First-principles data

Q: What does LAK + Landauer transport give for P impurity at the Σ17 (410)/[001] symmetric tilt boundary of fcc Cu (substituting for Cu, 1.26 solute atoms per nm²) (remark: the same calculation in r2SCAN missed its lab check on pure metals' clean boundaries; may not be converged)?
A: The change in specific resistance relative to the clean grain boundary is 0.11 fΩ m², the resistance–area product (RA) is 0.244 fΩ m², the average reflection probability R is 21.6 % and the specific Landauer conductance (per unit area) is 0.8880 ×10¹⁵ S/m².

Task: estimate the r2SCAN on HSE06 geometries result for C on N's site next to O on N's site in wurtzite AlN [P63mc] (charge +1, spin 1/2, about C1 symmetry, nucleus: Al with 2 N at 1.86 to 1.87 Å, 1 C at 1.91 Å and 1 O at 1.96 Å, 1.91 Å from the atom with the most spin) (remark: the isotropic part lacks core polarization).
Answer: isotropic ²⁷Al HFCC -34.6 MHz and axial part b of the aluminum-27 hyperfine interaction (A∥ = A$_{iso}$ + 2b) 0.55 MHz

Task: estimate the rev-vdW-DF2 result for the loss of one H atom from adsorbed SiH$_{3}$OCH(CH$_{3}$)$_{2}$ to the Si/Ti-terminated Ti$_{5}$Si$_{3}$(0001) surface, leaving SiH$_{2}$OCH(CH$_{3}$)$_{2}$* and H* (remark: the saddle has no imaginary mode on a rigid slab; the program warned about an electronic state; the barrier may be too low, as DFT didn't follow the whole path; it probably has a faster way to split; the saddle is mainly another motion than the bond's breaking).
Answer: length of the breaking Si-H bond in the transition state 2.21 Å, q$_{ads}$(TS), net Bader charge -1.21 e and ZPE correction to the forward barrier -0.05 eV

Task: estimate the HSE06 ΔSCF on r2SCAN geometries result for Be on Ga's site next to a vacancy of As in CuAu-I ordered InGaAs2 [P-4m2] (In and Ga in alternate (001) planes (the real alloy is mostly random), charge +2, atom: As with 1 Be at 2.21 Å, 1 Ga at 2.48 Å and 2 In at 2.62 Å, 2.2 Å from the defect) (remark: such values missed their lab check; one k-point can split like atoms by about 0.3 eV).
Answer: As 3d XPS chemical shift relative to the defect-free host 0.20 eV